AgAsSe₂ (space group P1̄) (spin-paired calculation) was studied in r2SCANh, where its E_form equals -0.09 eV per atom. When AgAsSe2 (phase not stated) is measured, the formation enthalpy is -54.4 kJ/mol (298 K, EMF).
Au₃Bi₂Na₃ (space group R3̄m) was studied in r2SCAN+rVV10, where its compression modulus equals 35 GPa.
Hg5Te4S (space group I-4) was studied in r2SCAN+rVV10, where its E_form equals -0.16 eV per atom.
V2Ru3In (space group P-3m1) was studied in DFT-r2SCAN, where its magnetic moment per atom equals 0.17 μB/atom.